Calculated properties

DFT (PBEsol) run on Ti6NbMoCu4 (Pmmm), 2 + 2 superlattice finished: DOS near E_F (about ±0.4 eV) = 1.167 states/eV per atom, degree of spin polarisation around E_F = 2.54 %, largest single-site spin moment (m_max) = 0.575 μB
WC run on SrNiSnGe2 (I4mm) finished: DOS near E_F (about ±0.4 eV) = 0.373 states/eV per atom